[DFT-PBEsol] PtTa (P4/mmm, #123): Debye temperature Θ_D from the average sound velocity = 339.9 K